Calculated properties

crystal  system  theory  remark  metastable acceptor ionization energy (0/1-) [eV]
rhombohedral perovskite AlLaO3  F–vacancy defect pair (F_O–V_Al)  r²SCAN  the host may rearrange around F_O–v_Al(0); a level of F_O–v_Al may be missing  0.09